Y<sub>2</sub>FeAl<sub>4</sub>Ga<sub>2</sub> (I4/mmm); HSE (remark: doubtful); energy of mixing from Y2FeGa6 and Y2FeAl6 in the Fm-3m structure -0.953 meV/atom